Simulation summary

Task: estimate the rev-vdW-DF2 result for CHC(CH)N on Mo(111).
Answer: nearest-neighbour C_ads–Mo_surf distance 2.24 Å, nearest-neighbour N_ads–Mo_surf distance 2.08 Å, C–H bond length in the adsorbate 1.10 Å, maximum C-C bond length within the adsorbate 1.46 Å and C–N bond length in the adsorbate 1.42 Å